Relaxed structures from a DFT study of one N2 molecule in amorphous InGaZnO4

They can include metastable forms, forms that only their symmetry keeps from distorting, and reference structures, such as a clean host or a free molecule. Many lattices were held, and may come from another functional. Learned potentials proposed many of the starting structures, and made any amorphous part.

A cell of the film with one added N2 (15 Ga, 15 In, 2 N, 60 O and 15 Zn atoms), relaxed in r2SCAN+rVV10:
107
Lattice="11.1948 -0.2622 -0.1347 -0.2633 10.8024 -0.077 -0.1299 -0.0784 10.6733" pbc="T T T"
O 1.154 4.023 -0.037
O 5.082 0.651 0.056
O -0.125 10.027 0.1
O 10.212 1.859 0.167
O 7.85 10.226 0.174
O 7.17 2.802 0.322
O 3.883 3.107 0.306
O 9.471 7.624 0.306
Ga 0.106 7.464 0.629
Zn 8.397 1.299 0.712
Ga 3.174 8.228 0.741
Zn 6.35 9.072 0.721
Ga 9.431 9.418 0.719
Zn 8.278 6.259 0.841
Zn 2.709 4.727 0.925
Ga 5.541 6.157 0.9
O 3.728 6.443 0.861
Zn 0.444 1.021 1
In 10.534 3.925 1.037
In 3.467 1.12 1.349
O 1.559 8.142 1.589
O 4.656 8.949 1.569
O 5.633 4.622 1.833
O 6.785 7.344 1.754
O -0.109 6.141 1.947
O 8.609 4.735 1.951
Ga 7.203 3.502 2.105
O 9.562 9.943 2.489
O 8.451 1.888 2.579
O 2.991 10.485 2.764
O 0.902 1.179 2.866
O 2.478 4.739 2.859
O 10.973 3.278 2.953
Zn 10.211 1.278 3.232
O 3.351 2.334 3.194
In 1.555 6.714 3.261
Ga 1.545 3.075 3.444
Ga 4.345 9.154 3.395
O 6.134 2.74 3.456
Zn 1.205 10.196 3.486
In 4.575 4.175 3.593
Zn 9.845 5.358 3.57
Ga 6.962 7.094 3.592
O 8.789 7.167 3.85
Ga 9.749 8.754 3.878
O 3.235 7.763 4.074
O 0.369 8.577 4.126
Ga 3.871 0.999 4.444
O 6.189 5.631 4.387
O 5.826 8.275 4.434
O 5.005 10.636 4.367
In 7.761 2.158 4.613
O 8.85 4.201 4.863
O 0.427 5.866 4.857
O 9.864 1.558 5.169
O 2.336 0.063 5.306
O 1.264 3.061 5.308
O 3.677 4.826 5.392
Zn 10.484 3.366 5.509
O 9.441 9.612 5.474
In 4.315 6.903 5.714
Zn 0.484 7.622 5.912
O 7.617 0.573 6.008
O 4.083 1.976 5.995
In 7.409 5.151 6.048
In 6.049 9.755 6.009
O 6.68 3.143 6.252
In 1.706 4.86 6.364
Ga 2.562 9.713 6.588
Ga 9.554 0.473 6.697
In 2.076 1.728 6.743
O 10.034 6.996 6.749
O 2.269 6.804 6.794
O 4.195 8.89 6.807
Ga 9.034 8.481 6.882
In 4.707 3.73 6.972
O 5.511 5.832 7.1
O 7.208 8.269 7.073
O 0.991 9.058 7.349
Ga 6.989 1.748 7.51
O -0.146 4.316 7.477
O 0.255 1.277 7.848
O 8.794 1.85 7.939
O 2.683 3.469 7.863
O 8.021 5.5 7.978
O 6.252 0.117 8.108
O 2.962 0.208 8.064
O 9.217 9.915 8.076
In 10.083 5.676 8.348
Zn 6.485 6.919 8.467
Zn 1.818 7.575 8.521
O 5.895 2.937 8.656
Zn 7.406 9.761 8.843
In 10.491 2.597 8.886
N 4.071 5.224 9.039
In 4.343 10.015 8.999
In 0.744 10.426 8.994
N 3.358 6.076 9.128
Zn 7.466 4.178 9.43
O 5.852 8.548 9.517
Zn 2.278 2.816 9.636
O 0.387 6.885 9.592
O 2.7 8.878 9.759
O 9.447 4.286 9.85
O 6.608 5.816 10.191
Ga 5.351 2.346 10.324
O 1.869 1.073 10.487

A cell of the film with one added N2 (15 Ga, 15 In, 2 N, 60 O and 15 Zn atoms), relaxed in r2SCAN+rVV10:
107
Lattice="11.1948 -0.2622 -0.1347 -0.2633 10.8024 -0.077 -0.1299 -0.0784 10.6733" pbc="T T T"
O 1.142 4.021 0.025
O 9.36 7.299 -0.049
O 7.97 10.162 0.016
O 10.3 1.772 0.247
O 5.228 0.054 0.337
O 7.194 2.369 0.33
O -0.169 9.502 0.348
Ga 5.238 6.846 0.485
Ga 0.002 7.514 0.586
N 4.239 4.122 0.678
Zn 6.226 9.419 0.741
Zn 8.597 1.085 0.833
Zn 2.276 5.375 0.819
Zn 8.044 6.222 0.833
Ga 2.901 8.59 0.853
Ga 9.074 8.93 0.887
N 5.322 4.092 0.954
Zn 0.286 0.588 1.116
In 10.499 3.884 1.051
In 3.391 0.914 1.2
O 1.687 7.401 1.486
O 4.608 8.425 1.586
O 7.399 8.017 1.672
O 8.458 4.622 1.84
O 10.83 5.915 1.928
Ga 7.285 3.213 1.978
O 5.56 6.108 2.248
O 2.674 9.952 2.221
O 9.491 9.84 2.475
O 8.424 1.809 2.707
O 2.544 4.809 2.807
O 0.84 1.07 2.931
O 3.342 2.17 3.008
O 11.067 3.26 2.966
Zn 10.26 1.342 3.345
Ga 6.799 7.113 3.334
Ga 4.214 9.018 3.35
Ga 1.664 3.072 3.408
O 6.101 3.11 3.383
Zn 9.577 5.485 3.414
In 1.421 6.666 3.446
In 4.685 4.683 3.587
Zn 1.187 10.175 3.589
Ga 9.653 8.722 3.923
O 8.616 7.164 3.995
O 5.142 -0.152 4.069
O 0.283 8.541 4.159
O 3.098 7.822 4.303
O 5.77 8.328 4.315
Ga 4.036 1.218 4.468
In 7.75 2.379 4.673
O 6.225 5.847 4.698
O 8.941 4.293 4.804
O 0.515 5.834 5.119
O 2.541 0.13 5.19
O 9.81 1.654 5.253
O 1.407 3.052 5.306
Zn 10.639 3.5 5.385
O 3.709 4.88 5.441
O 9.279 9.675 5.506
In 6.102 9.756 5.755
O 7.195 0.768 5.941
In 4.309 6.929 5.892
O 4.28 2.078 6.051
In 7.655 5.376 6.078
Zn 0.497 7.568 6.119
O 6.866 3.375 6.335
Ga 2.59 9.715 6.503
In 1.784 4.84 6.555
Ga 9.936 0.466 6.705
O 9.896 6.936 6.742
In 2.262 1.756 6.807
O 4.318 9.007 6.777
Ga 9.058 8.509 6.963
In 4.815 3.896 7.09
O 2.393 6.767 7.111
O 0.96 9.154 7.111
O 7.233 8.682 7.346
O 5.399 5.933 7.367
Ga 7.015 1.836 7.482
O -0.192 4.282 7.529
O 0.367 1.307 7.781
O 3.034 0.147 8.02
O 8.807 1.461 8.002
O 2.776 3.525 7.96
O 8.002 5.658 8.079
O 9.676 9.833 8.13
In 10.082 5.682 8.471
O 6.266 0.384 8.603
Zn 6.502 6.997 8.572
O 6.029 2.995 8.694
Zn 7.795 10.245 8.757
In 10.475 2.505 8.91
In 4.337 9.792 8.933
Zn 2.332 7.044 8.985
In 0.696 10.181 8.994
Zn 7.381 4.239 9.431
O 0.482 6.765 9.627
Zn 2.221 2.772 9.741
O 9.363 4.123 9.82
O 5.518 8.223 9.772
O 2.49 8.973 9.768
Ga 5.636 1.602 10.017
O 3.891 2.077 10.32
O 6.457 5.772 10.288
O 1.57 0.893 10.486
O 3.399 6.42 10.516

A cell of the film with one added N2 (15 Ga, 15 In, 2 N, 60 O and 15 Zn atoms), relaxed in r2SCAN+rVV10:
107
Lattice="10.9036 -0.0112 -0.0265 -0.0124 10.6995 -0.1014 -0.0265 -0.0996 10.9544" pbc="T T T"
O 7.935 5.586 -0.024
O 5.247 0.012 0.14
O 2.166 10.623 0.092
Ga 3.749 9.668 0.21
O 0.394 2.611 0.263
O 2.939 5.391 0.254
O 1.284 7.674 0.549
Zn 4.927 1.851 0.57
Ga 10.572 6.664 0.603
Zn 2.025 3.725 0.737
In 9.874 1.194 0.798
O 5.498 6.686 0.799
O 7.57 8.61 1.193
In 6.304 4.712 1.252
O 10.75 10.025 1.297
O 10.28 5.02 1.45
O 8.077 0.493 1.479
N 8.351 3.102 1.766
O 4.067 8.818 1.836
In 3.687 6.621 1.911
In 1.697 0.895 2.082
O 5.837 2.664 2.121
O 9.956 7.563 2.251
Zn 6.075 8.267 2.321
Zn 9.015 9.434 2.257
O 3.833 0.981 2.454
O 2.075 3.037 2.516
In 0.978 8.354 2.635
Zn 6.795 1.142 2.78
N 8.84 3.31 2.75
O 4.51 4.888 2.79
O 7.187 5.506 2.95
O 10.668 1.516 3.006
O 2.06 6.658 3.096
O 2.026 9.979 3.248
In 9.184 5.865 3.253
Ga 4.118 10.102 3.278
In 4.046 2.9 3.353
Zn 0.447 3.37 3.437
O 6.089 10.153 3.426
O 5.173 7.356 3.793
Ga 5.728 5.497 4.12
O 10.838 5 4.285
O 9.217 9.836 4.251
O 7.962 1.602 4.46
Ga 9.861 0.961 4.757
Zn 1.546 6.141 4.847
O 5.524 3.629 4.913
O 8.684 7.051 4.9
O 0.715 8.028 4.988
O 2.913 2.058 5.071
O 3.918 9.624 5.061
O 8.263 4.354 5.246
Zn 2.002 9.547 5.172
Ga 9.836 8.364 5.342
In 7.185 10.484 5.31
O 10.752 2.582 5.446
Ga 5.029 8.149 5.521
Ga 7.108 2.853 5.678
O 0.687 0.144 5.841
Ga 9.982 4.238 5.802
O 5.808 6.138 5.9
O 2.537 4.904 5.995
Ga 1.453 1.798 6.139
Zn 4.287 2.673 6.186
Zn 7.734 6.002 6.223
O 5.913 1.276 6.255
O 6.561 8.837 6.352
O 9.042 0.574 6.656
O 3.719 7.705 6.827
In 4.173 5.702 7.097
O 10.758 5.075 7.217
O 9.617 8.507 7.199
Zn 10.503 10.251 7.374
O 7.598 3.155 7.467
Ga 1.514 4.376 7.523
O 1.564 2.547 7.826
Zn 7.714 8.187 7.773
Ga 5.294 1.075 8.05
O 4.592 2.856 8.019
O 8.254 6.223 8.059
In 2.736 8.996 8.12
O 3.737 0.142 8.337
Zn 10.223 6.72 8.357
In 8.585 1.567 8.461
O 2.68 5.266 8.643
O 1.077 10.381 8.594
O 5.415 5.59 8.8
O 1.127 7.676 8.775
O 6.807 0.616 8.941
In 7.341 4.508 9.074
Zn 2.316 1.197 9.354
O 6.883 8.295 9.539
In 4.137 4.05 9.701
O 8.914 3.134 9.822
O 9.362 0.06 9.91
Zn 5.246 7.187 9.895
O 3.553 8.122 9.933
O 0.235 5.435 10.013
Ga 1.971 6.486 10.007
O 9.653 7.684 10.294
In 0.31 9.289 10.278
O 5.962 3.435 10.516
O 3.208 2.42 10.65
In 7.201 10.189 10.567
Ga 10.214 3.991 10.736
Ga 7.886 7.293 10.789

A cell of the film with one added N2 (15 Ga, 15 In, 2 N, 60 O and 15 Zn atoms), relaxed in r2SCAN+rVV10:
107
Lattice="10.9036 -0.0112 -0.0265 -0.0124 10.6995 -0.1014 -0.0265 -0.0996 10.9544" pbc="T T T"
O 8.056 5.514 -0.035
O 5.244 0.021 0.094
O 2.189 10.477 0.072
O 3.004 5.495 0.158
Ga 3.793 9.628 0.207
Ga 9.449 4.238 0.252
O 0.644 2.031 0.435
O 1.414 7.784 0.412
Ga 10.859 6.656 0.522
Zn 4.858 1.831 0.638
Zn 1.772 3.798 0.632
O 5.589 6.689 0.839
In 9.691 1.393 0.872
O 7.669 8.565 1.245
In 6.278 4.671 1.33
O 10.631 9.88 1.363
O 7.988 0.529 1.521
O 4.162 8.821 1.818
In 3.7 6.654 1.894
In 1.63 0.98 2.014
O 9.471 3.9 2.045
O 5.819 2.713 2.126
O 10.024 7.092 2.086
O 3.792 1.045 2.315
Zn 8.913 9.609 2.314
Zn 6.126 8.219 2.351
O 1.981 3.203 2.485
In 0.854 8.437 2.567
O 4.458 4.927 2.807
Zn 6.85 1.308 2.863
O 1.932 6.692 2.857
O 7.092 5.559 2.984
O 10.604 1.432 3.11
O 2.054 10.018 3.131
Zn 0.183 3.371 3.179
Ga 4.128 10.193 3.2
In 3.947 2.966 3.302
In 9.098 5.626 3.326
O 6.098 10.226 3.407
O 5.112 7.369 3.803
Ga 5.656 5.502 4.17
O 10.868 4.938 4.345
O 9.164 9.852 4.254
O 7.955 1.677 4.501
Zn 1.522 6.166 4.614
Ga 9.802 1.005 4.797
O 8.685 7.048 4.821
O 0.677 8.078 4.83
O 3.053 1.952 4.912
O 5.496 3.683 4.977
Zn 2.015 9.569 5.048
O 3.925 9.696 4.987
O 8.292 4.362 5.254
Ga 9.81 8.368 5.271
In 7.158 10.53 5.317
Ga 5.033 8.244 5.478
O 10.705 2.527 5.615
Ga 7.079 2.895 5.734
O 2.689 5.197 5.808
O 0.765 0.139 5.856
Ga 1.525 1.82 5.908
Ga 10.005 4.207 5.865
O 5.861 6.212 5.909
Zn 7.771 6.049 6.19
O 5.938 1.328 6.284
Zn 4.168 2.767 6.259
O 6.576 8.86 6.346
O 9.01 0.507 6.663
O 3.766 7.858 6.83
In 4.235 5.873 7.105
O 9.638 8.489 7.14
Ga 1.666 4.566 7.24
O 2.193 2.811 7.302
O 10.825 5.103 7.255
Zn 10.532 10.255 7.307
O 7.822 3.158 7.509
Zn 7.704 8.188 7.769
O 4.882 2.985 8.034
O 8.262 6.19 8.044
Ga 5.29 1.129 8.056
In 2.713 9.123 8.059
Zn 10.261 6.831 8.185
O 3.704 0.255 8.371
In 8.526 1.446 8.526
N 10.668 2.424 8.564
O 2.704 5.339 8.567
O 1.038 10.421 8.611
O 1.192 7.648 8.689
O 5.418 5.666 8.815
O 6.763 0.48 8.899
In 7.197 4.482 8.993
N 0.628 2.891 9.127
O 7.039 8.237 9.606
Zn 2.359 1.06 9.652
In 4.091 4.07 9.678
O 3.677 8.142 9.83
Ga 2.304 6.727 9.918
O 9.302 -0.063 9.985
Zn 5.39 7.208 9.967
O 9.818 7.513 10.177
O 8.724 2.736 10.294
In 0.231 9.379 10.305
O 5.951 3.544 10.519
In 7.198 10.164 10.602
O 3.194 2.488 10.681
O 0.18 4.885 10.864
Ga 8.095 7.276 10.855

A cell of the film with one added N2 (15 Ga, 15 In, 2 N, 60 O and 15 Zn atoms), relaxed in r2SCAN+rVV10:
107
Lattice="10.9036 -0.0112 -0.0265 -0.0124 10.6995 -0.1014 -0.0265 -0.0996 10.9544" pbc="T T T"
Ga 8.548 7.45 0.034
O 2.213 10.468 0.001
O 5.262 0.002 0.194
Ga 9.621 4.608 0.171
Ga 3.797 9.604 0.18
O 3.062 5.633 0.301
O 0.691 1.882 0.44
O 1.397 7.775 0.434
In 9.565 1.746 0.504
Zn 4.776 1.762 0.707
Zn 1.803 3.496 0.662
O 5.688 6.521 0.986
Ga 0.89 6.103 1.103
In 6.64 4.551 1.214
O 8.004 0.711 1.383
O 9.94 6.287 1.432
O 10.682 9.852 1.365
O 7.959 8.452 1.471
O 9.249 3.587 1.702
O 4.079 8.786 1.796
In 1.453 0.72 2.022
In 3.846 6.693 2.023
O 5.673 2.826 2.118
Zn 8.939 9.956 2.286
O 3.654 1.011 2.427
Zn 6.668 7.633 2.585
In 0.832 8.437 2.56
O 1.86 3.418 2.653
O 1.799 6.498 2.702
Zn 6.948 1.518 2.812
Zn 10.77 3.22 3.014
O 7.076 5.445 2.997
Ga 4.383 10.101 3.091
O 10.626 1.34 3.23
O 2.037 9.899 3.255
O 6.204 10.477 3.323
In 3.862 2.872 3.37
O 3.966 5.011 3.37
In 9.161 5.912 3.385
O 5.181 7.37 3.792
O 10.448 7.645 3.889
Zn 1.945 5.046 4.111
O 10.823 4.793 4.197
Ga 5.602 5.419 4.208
O 8.95 10.057 4.244
O 7.982 1.828 4.497
O 7.972 7.291 4.572
Ga 9.786 1.048 4.907
O 5.515 3.611 4.9
O 4.188 9.733 4.929
Zn 2.452 10.472 5.044
Ga 9.314 8.444 5.067
O 2.842 1.897 5.212
O 8.327 4.559 5.213
In 7.012 10.638 5.301
N 1.507 7.068 5.413
Ga 5.13 8.185 5.542
Ga 7.106 2.982 5.69
O 10.598 2.576 5.808
O 0.735 0.167 5.884
Ga 10.017 4.301 5.855
O 5.715 6.137 5.937
N 1.539 8.055 5.925
O 2.702 4.633 6.077
Zn 7.652 6.171 6.139
Zn 4.123 2.963 6.226
O 5.904 1.437 6.312
Ga 1.328 1.867 6.346
O 6.636 8.913 6.409
O 8.998 0.505 6.688
O 3.903 7.869 6.919
O 9.627 8.418 6.895
In 4.148 5.844 7.23
O 10.844 5.183 7.25
Zn 10.508 10.125 7.272
O 7.789 3.258 7.403
Ga 1.555 4.4 7.62
O 8.247 6.267 7.928
Zn 7.743 8.223 7.899
O 1.552 2.598 8.013
O 4.651 3.074 8.041
Ga 5.244 1.268 8.072
Zn 10.322 6.904 8.139
In 2.789 9.169 8.1
O 3.672 0.34 8.348
In 8.589 1.598 8.421
O 1.348 7.661 8.639
O 0.997 10.382 8.573
O 2.711 5.306 8.724
In 7.313 4.586 8.928
O 5.442 5.701 8.899
O 6.752 0.75 8.952
Zn 2.155 1.209 9.542
In 4.206 4.143 9.846
O 9.845 7.782 9.835
O 3.812 8.119 9.848
O 7.146 8.287 9.778
O 9.284 0.125 9.908
O 9.048 3.124 9.886
Ga 2.374 6.808 9.947
Zn 5.568 7.194 10.147
In 0.264 9.354 10.295
O 6.128 3.477 10.435
In 7.204 10.26 10.522
O 3.253 2.504 10.707
O 8.045 5.536 10.748
O 0.513 4.705 10.795

A cell of the film with one added N2 (15 Ga, 15 In, 2 N, 60 O and 15 Zn atoms), relaxed in r2SCAN+rVV10:
107
Lattice="10.9036 -0.0112 -0.0265 -0.0124 10.6995 -0.1014 -0.0265 -0.0996 10.9544" pbc="T T T"
O 2.332 10.539 -0.072
O 3.125 2.953 0.042
Ga 9.393 4.116 -0.035
O 3.463 5.961 -0.044
Ga 4.059 9.889 0.035
O 5.598 0.155 0.249
Ga 10.81 6.552 0.263
O 1.373 7.66 0.388
O 0.615 1.863 0.577
O 6.062 6.81 0.599
Zn 1.384 3.641 0.839
In 6.475 4.75 1.113
O 7.923 8.583 1.189
In 9.654 1.768 1.427
O 10.811 9.733 1.376
O 8.151 0.452 1.532
O 4.345 8.923 1.613
O 6.104 2.655 1.698
O 9.711 3.868 1.796
In 3.977 6.82 1.783
In 1.533 0.547 1.957
O 10.222 6.738 1.966
In 4.014 2.97 2.066
Zn 6.347 8.461 2.297
Zn 9.106 9.623 2.325
O 3.588 1.03 2.493
O 4.663 4.919 2.472
In 0.907 8.077 2.612
O 2.044 3.617 2.679
Zn 6.829 1.253 2.769
O 7.267 5.398 2.872
O 2.372 6.706 3.016
O 2.136 9.714 3.083
Ga 4.125 10.101 3.138
O 10.742 1.304 3.274
In 9.267 5.418 3.309
O 6.095 10.256 3.347
O 5.313 7.386 3.574
Zn 0.552 3.028 3.787
Ga 5.741 5.438 3.974
Zn 2.075 5.218 4.071
O 9.134 9.825 4.272
O 8.099 1.626 4.386
O 0.12 4.841 4.42
O 8.636 7.015 4.593
O 5.813 3.647 4.705
O 0.585 8.107 4.734
N 2.429 1.546 4.762
O 3.923 9.673 4.935
Ga 9.954 0.855 5.013
Zn 1.921 9.506 5.05
O 8.489 4.372 5.213
Ga 9.764 8.28 5.194
In 7.181 10.516 5.251
Ga 4.958 8.121 5.361
N 3.215 1.755 5.526
Ga 7.29 2.864 5.575
O 2.988 4.571 5.626
O 10.872 2.518 5.766
O 5.561 6.18 5.751
Zn 7.588 6.077 5.891
O 0.655 0.093 6.037
Zn 4.464 3.356 6.011
Ga 10.158 4.234 5.991
O 6.018 1.35 6.178
O 6.47 8.841 6.216
O 8.957 0.495 6.699
O 3.511 7.943 6.683
In 3.624 5.942 6.98
O 9.469 8.351 7.045
Ga 0.805 1.618 7.357
O 7.779 3.186 7.398
O 10.721 5.209 7.424
Zn 10.269 10.011 7.555
Zn 7.494 8.156 7.657
O 7.93 6.201 7.787
Ga 5.357 1.308 7.899
O 4.889 3.16 7.889
In 2.762 9.411 7.994
O 2.091 2.762 8.243
Zn 9.905 6.787 8.161
O 10.515 2.625 8.449
O 3.868 0.421 8.521
In 8.7 1.636 8.54
In 6.787 4.582 8.524
O 5.045 5.793 8.537
O 1.064 0.097 8.577
Ga 0.82 4.148 8.599
O 2.279 5.45 8.655
O 1.219 8.11 8.761
O 6.783 0.917 9.058
O 7.005 8.266 9.515
O 9.378 10.357 9.494
In 3.86 4.174 9.559
O 3.784 8.406 9.691
Zn 2.379 1.361 9.764
Zn 5.295 7.204 9.808
Ga 2.384 7.014 9.853
O 9.693 7.387 10.058
O 5.856 3.756 10.264
In 0.302 9.432 10.269
O 0.206 4.704 10.495
In 7.496 10.092 10.512
O 8.532 2.446 10.568
O 8.085 5.289 10.625
Zn 6.197 1.892 10.77
Ga 7.889 7.163 10.826

A cell of the film with one added N2 (15 Ga, 15 In, 2 N, 60 O and 15 Zn atoms), relaxed in r2SCAN+rVV10:
107
Lattice="10.9036 -0.0112 -0.0265 -0.0124 10.6995 -0.1014 -0.0265 -0.0996 10.9544" pbc="T T T"
Ga 7.878 7.361 -0.071
Ga 3.918 9.931 -0.093
Ga 9.607 4.249 0.046
O 2.156 10.553 -0.03
O 3.384 2.869 0.059
O 3.152 5.715 0.199
In 9.787 1.37 0.389
Ga 10.702 6.756 0.437
O 5.468 0.111 0.484
O 0.761 2.197 0.62
O 6.012 6.773 0.59
O 1.353 7.765 0.553
Zn 1.753 4.133 0.686
O 10.594 10.13 1.084
In 6.55 4.711 1.206
O 7.846 8.707 1.224
O 8.128 0.699 1.348
O 4.227 8.889 1.577
O 6.013 2.672 1.787
O 9.511 3.901 1.843
In 3.972 6.804 1.868
In 1.381 0.581 2.012
In 3.956 2.967 2.211
O 10.185 6.915 2.172
Zn 6.286 8.546 2.334
Zn 9.073 9.867 2.293
O 3.458 0.999 2.4
O 4.676 4.915 2.505
O 1.992 3.789 2.59
Zn 6.982 1.367 2.773
Zn 0.105 3.164 2.93
In 1.038 7.893 2.858
O 7.219 5.404 2.977
Ga 4.089 10.123 3.048
O 1.981 9.698 3.07
O 10.655 1.315 3.286
O 2.524 6.59 3.347
O 6.066 10.35 3.315
In 9.201 5.479 3.398
O 5.338 7.391 3.598
Ga 5.696 5.401 4.036
Zn 1.918 5.037 4.239
O 9.103 9.877 4.241
O -0.004 4.596 4.398
O 7.97 1.686 4.495
N 2.921 1.95 4.584
N 1.829 2.206 4.607
O 8.647 7.043 4.707
O 3.893 9.605 4.82
O 5.497 3.651 4.895
O 0.614 8.07 4.916
Ga 9.931 0.936 5.019
Zn 1.943 9.581 5.056
O 8.354 4.366 5.237
Ga 9.759 8.368 5.207
Ga 4.965 8.147 5.348
In 7.066 10.556 5.252
Ga 7.062 2.91 5.647
O 5.65 6.196 5.773
O 0.592 0.042 5.928
Ga 10.021 4.06 5.984
Zn 7.653 6.079 6.017
Zn 4.156 2.826 6.133
O 2.642 4.466 6.093
O 6.468 8.846 6.242
O 10.602 2.346 6.291
O 5.942 1.351 6.369
O 8.814 0.367 6.69
O 3.633 7.855 6.734
O 3.174 1.107 6.831
In 4.004 5.835 7.019
Ga 1.341 1.345 7.144
O 9.533 8.396 7.091
O 10.759 5.109 7.34
O 7.736 3.276 7.408
Zn 10.274 10.105 7.485
Ga 1.475 4.323 7.676
Zn 7.603 8.202 7.659
O 8.141 6.259 7.878
Ga 4.93 1.171 7.989
O 4.618 3.071 8.041
In 2.768 9.269 8.003
Zn 10.178 6.831 8.161
In 8.38 1.554 8.337
O 1.046 10.606 8.423
O 1.469 2.68 8.494
O 2.574 5.468 8.639
O 5.311 5.753 8.669
In 7.157 4.666 8.807
O 1.119 7.859 8.8
O 3.989 -0.029 9.082
O 6.558 0.974 9.174
O 6.991 8.328 9.509
O 9.298 -0.08 9.636
In 4.085 4.231 9.703
Zn 5.317 7.309 9.796
O 3.633 8.193 9.801
Zn 2.085 1.511 10.04
O 9.066 2.755 9.97
Ga 2.273 6.865 9.99
O 9.659 7.571 10.151
In 0.321 9.331 10.206
O 6.065 3.702 10.34
In 7.279 10.166 10.529
O 0.282 5.033 10.709
O 8.179 5.383 10.755
Zn 5.711 1.838 10.876

A cell of the film (15 Ga, 15 In, 60 O and 15 Zn atoms), relaxed in r2SCAN+rVV10:
105
Lattice="10.9036 -0.0112 -0.0265 -0.0124 10.6995 -0.1014 -0.0265 -0.0996 10.9544" pbc="T T T"
Ga 8.072 7.425 -0.048
O 2.196 10.53 -0.033
O 5.239 0.043 0.09
Ga 9.581 4.344 0.134
Ga 3.782 9.64 0.128
O 3.146 5.54 0.211
Ga 10.86 6.724 0.431
O 1.485 7.752 0.5
O 0.705 2.155 0.65
In 9.666 1.595 0.745
Zn 4.661 1.755 0.703
Zn 1.862 3.86 0.737
O 5.758 6.718 0.791
In 6.306 4.638 1.282
O 7.754 8.69 1.263
O 10.745 9.813 1.393
O 8.03 0.659 1.484
O 4.222 8.873 1.756
O 9.465 3.803 1.888
In 3.841 6.73 1.899
In 1.47 0.702 1.98
O 5.714 2.689 2.064
O 10.105 6.959 2.069
Zn 9.018 9.799 2.294
O 3.589 1.105 2.39
Zn 6.202 8.433 2.365
O 1.986 3.74 2.725
In 0.878 8.225 2.699
Zn 6.87 1.401 2.841
O 4.513 4.951 2.803
O 7.154 5.394 2.956
Zn 0.131 3.241 3.097
O 2.09 9.871 3.126
O 10.613 1.354 3.164
O 2.27 6.785 3.18
Ga 4.061 10.193 3.198
In 3.901 2.985 3.344
In 9.126 5.571 3.315
O 6.031 10.343 3.36
O 5.291 7.425 3.752
Ga 5.725 5.518 4.125
Zn 1.865 5.277 4.207
O 10.84 4.839 4.303
O 9.043 9.898 4.26
O 7.957 1.704 4.495
O 8.592 7.064 4.73
O 0.543 8.18 4.816
Ga 9.817 0.992 4.863
O 5.523 3.661 4.919
O 3.914 9.679 4.995
O 2.933 2.036 5.068
Zn 1.98 9.503 5.065
Ga 9.707 8.383 5.228
O 8.3 4.401 5.271
In 7.092 10.547 5.278
Ga 5.001 8.199 5.469
O 10.674 2.52 5.704
Ga 7.104 2.914 5.712
O 0.728 0.129 5.839
Ga 10.017 4.22 5.885
O 5.766 6.185 5.886
O 2.628 4.727 5.98
Ga 1.464 1.791 6.139
Zn 7.715 6.104 6.144
Zn 4.242 2.776 6.207
O 5.926 1.348 6.292
O 6.53 8.872 6.339
O 8.997 0.506 6.675
O 3.672 7.777 6.77
In 4.109 5.784 7.067
O 9.58 8.479 7.114
O 10.772 5.063 7.34
Zn 10.52 10.198 7.279
O 7.762 3.175 7.49
Ga 1.544 4.348 7.523
O 1.652 2.53 7.844
Zn 7.673 8.238 7.775
O 4.683 2.924 8.033
O 8.239 6.251 7.99
In 2.705 9.09 8.045
Ga 5.292 1.119 8.071
Zn 10.266 6.857 8.151
O 3.721 0.209 8.37
In 8.61 1.512 8.473
O 2.669 5.287 8.641
O 1.027 10.379 8.557
O 5.394 5.667 8.738
O 1.177 7.635 8.768
O 6.816 0.582 8.916
In 7.263 4.582 8.941
Zn 2.275 1.238 9.421
O 7.031 8.294 9.619
In 4.169 4.087 9.721
O 3.686 8.123 9.803
Zn 5.4 7.194 9.916
O 9.354 0.033 10.004
Ga 2.321 6.699 9.969
O 8.993 2.86 10.058
O 9.784 7.6 10.179
In 0.259 9.399 10.294
O 6.09 3.581 10.431
In 7.214 10.237 10.596
O 3.165 2.545 10.688
O 0.321 4.96 10.784
O 8.126 5.462 10.873
